Calculated properties

HSE06 hybrid DFT gives the (110) surface of AuBi in Fm-3m (18.6 Å film) (remark: doubtful: it includes the strain energy of another functional's geometry) a surface energy σ of 0.5 J m-2.